{"compound": "rhombohedral Sc4Ir2Si", "space_group": "R-3m, #166", "method": "DFT (r2SCAN)", "lattice constant a [Å]": 4.533, "lattice constant c [Å]": 22.18, "density [g/cm³]": 7.478, "mean distance to the nearest neighbour [Å]": 2.738, "shortest distance between two atoms [Å]": 2.708}
{"compound": "cubic Ti3Ga2O", "space_group": "P4_132, #213", "system": "mercury on the gallium site, 1 of 8 replaced", "method": "DFT (r2SCAN)", "lattice constant a [Å]": 6.861, "mean distance from the doped site to its 12 nearest neighbours [Å]": 2.827, "change in volume per atom [%]": 1.647}
{"compound": "wurtzite GaN", "space_group": "P63mc", "system": "Cl substituting for N, 12.5% Cl", "method": "DFT (r2SCAN)", "lattice constant a [Å]": 3.280, "lattice constant c [Å]": 5.404, "mean distance from the doped site to its 4 nearest neighbours [Å]": 2.475, "change in volume per atom [%]": 10.75}
{"compound": "CdP2", "space_group": "Pna21", "system": "Fe substituting for P (site 1 of 2), 1 in 16", "method": "DFT (r2SCAN)", "lattice constant a [Å]": 9.986, "lattice constant b [Å]": 5.393, "lattice constant c [Å]": 5.219, "mean distance from the doped site to its 2 nearest neighbours [Å]": 2.224, "change in volume per atom [%]": 0.103}
{"compound": "tetragonal Zr2Cu2GeSiP2", "space_group": "P-4m2, #115", "system": "sodium on the zirconium site, 1 of 8 replaced", "method": "DFT (r2SCAN)", "lattice constant a [Å]": 3.616, "lattice constant c [Å]": 9.535, "mean distance from the doped site to its 12 nearest neighbours [Å]": 2.914, "change in volume per atom [%]": 0.942}
{"compound": "GaInAsSb", "space_group": "P2/m", "method": "DFT (r2SCAN)", "lattice constant a [Å]": 7.583, "lattice constant b [Å]": 4.314, "lattice constant c [Å]": 7.571, "density [g/cm³]": 5.402, "mean distance to the nearest neighbour [Å]": 2.627, "mean distance from In to its 4 nearest neighbours [Å]": 2.730}
{"compound": "cubic TiNb3CN3", "space_group": "Pm-3m, #221", "method": "DFT (r2SCAN)", "lattice constant a [Å]": 4.393}
{"compound": "pyrite-type ZnO2", "measured": "a = 4.871 Å (cubic, X-ray diffraction), density 5.5 g/cm³ (298 K)", "method": "hybrid DFT (HSE06)", "lattice constant a [Å]": 4.896, "density [g/cm³]": 5.510, "mean distance to the nearest neighbour [Å]": 1.678, "shortest distance between two atoms [Å]": 1.460}
{"compound": "orthorhombic CuGeO3", "system": "arsenic on the oxygen site (3-fold site), 1 of 18 replaced", "method": "r2SCAN+D3(BJ)", "remark": "not the ground state", "lattice constant a [Å]": 8.676, "lattice constant b [Å]": 2.962, "lattice constant c [Å]": 4.929, "mean distance from the doped site to its 3 nearest neighbours [Å]": 2.298, "change in volume per atom [%]": 7.702}
{"compound": "HfGeO4", "space_group": "P4/nbm", "system": "Y substituting for Hf, 1 in 8", "method": "DFT (r2SCAN)", "lattice constant a [Å]": 5.142, "lattice constant c [Å]": 4.700, "mean distance from the doped site to its 8 nearest neighbours [Å]": 2.325, "change in volume per atom [%]": 1.667}
{"compound": "BaCdOPo", "space_group": "P63mc", "method": "DFT (r2SCAN)", "lattice constant a [Å]": 4.505, "lattice constant c [Å]": 13.50}
{"compound": "hexagonal Ni2Ge", "space_group": "P6_3/mmc, #194", "system": "manganese on the germanium site, 1 of 12 replaced", "method": "DFT (r2SCAN)", "lattice constant a [Å]": 3.988, "lattice constant c [Å]": 5.024, "mean distance from the doped site to its 11 nearest neighbours [Å]": 2.547, "change in volume per atom [%]": 0.216}
{"compound": "hexagonal Mg7Sb", "space_group": "P-6m2, #187", "system": "cadmium on the magnesium site (site 2 of 3), 1 of 42 replaced", "method": "DFT (r2SCAN)", "lattice constant a [Å]": 6.263, "lattice constant c [Å]": 5.341, "mean distance from the doped site to its 12 nearest neighbours [Å]": 3.195, "change in volume per atom [%]": 0.232}
{"compound": "trigonal ZrPtS3Se", "space_group": "P3m1, #156", "system": "chlorine on the sulfur site (site 3 of 3), 1 of 12 replaced", "method": "r2SCAN+D3(BJ)", "lattice constant a [Å]": 3.628, "lattice constant c [Å]": 11.29, "mean distance from the doped site to its 3 nearest neighbours [Å]": 2.670, "change in volume per atom [%]": 0.153}
{"compound": "Na2Tl3Br5", "system": "thin (100)-oriented layer, ~13 Å thick, indexed on the ordered crystal's axes", "method": "DFT (PBEsol)", "lattice constant a [Å]": 4.445, "lattice constant b [Å]": 11.18, "mean distance to the nearest neighbour [Å]": 2.970, "height between the outermost atoms [Å]": 11.37}
{"compound": "TaSnPtS6", "space_group": "Cm", "method": "r2SCAN+rVV10", "lattice constant a [Å]": 18.79, "lattice constant b [Å]": 3.537, "lattice constant c [Å]": 5.698, "density [g/cm³]": 6.028, "mean distance to the nearest neighbour [Å]": 2.433, "β of the conventional cell [°]": 90.96}
{"compound": "CaGe2", "space_group": "P-3m1", "method": "DFT (r2SCAN)", "lattice constant a [Å]": 3.986, "lattice constant c [Å]": 20.63}
{"compound": "rhombohedral AgCu", "space_group": "R-3m, #166", "system": "iridium on the copper site, 1 of 16 replaced", "method": "DFT (r2SCAN)", "lattice constant a [Å]": 2.770, "lattice constant c [Å]": 13.22, "mean distance from the doped site to its 12 nearest neighbours [Å]": 2.745, "change in volume per atom [%]": 0.299}
{"compound": "monoclinic BeV2O6", "space_group": "C2, #5", "method": "DFT (r2SCAN)", "lattice constant a [Å]": 9.164, "lattice constant b [Å]": 3.656, "lattice constant c [Å]": 6.300, "β of the conventional cell [°]": 92.61}
{"compound": "monoclinic Ga3P2As", "space_group": "C2/m, #12", "system": "tellurium on the arsenic site, 1 of 6 replaced", "method": "DFT (r2SCAN)", "lattice constant a [Å]": 13.24, "lattice constant b [Å]": 3.904, "lattice constant c [Å]": 11.14, "mean distance from the doped site to its 4 nearest neighbours [Å]": 2.658, "change in volume per atom [%]": 1.541}
{"compound": "tetragonal Zn2TiO4", "space_group": "P4_322, #95", "system": "cadmium on the zinc site (4-fold site), 1 of 8 replaced", "method": "DFT (r2SCAN)", "lattice constant a [Å]": 6.052, "lattice constant c [Å]": 8.461, "mean distance from the doped site to its 4 nearest neighbours [Å]": 2.128, "change in volume per atom [%]": 2.739}
{"compound": "CsCl-type RhIn", "space_group": "Pm-3m, #221", "system": "bismuth on the indium site, 1 of 16 replaced", "method": "DFT (r2SCAN)", "lattice constant a [Å]": 3.218, "mean distance from the doped site to its 8 nearest neighbours [Å]": 2.805, "change in volume per atom [%]": 1.298}
{"compound": "rhombohedral ZrCo3B2", "space_group": "R-3m, #166", "system": "titanium on the zirconium site (site 1 of 2), 1 of 6 replaced", "method": "DFT (r2SCAN)", "lattice constant a [Å]": 8.327, "lattice constant c [Å]": 8.933, "mean distance from the doped site to its 20 nearest neighbours [Å]": 2.877, "change in volume per atom [%]": -1.096}
{"compound": "tetragonal B5N2P2As", "space_group": "I-4m2, #119", "system": "aluminum on the boron site (next to 2 N), 1 of 25 replaced", "method": "DFT (r2SCAN)", "lattice constant a [Å]": 3.030, "lattice constant c [Å]": 21.41, "mean distance from the doped site to its 2 nearest neighbours [Å]": 1.912, "change in volume per atom [%]": 1.985}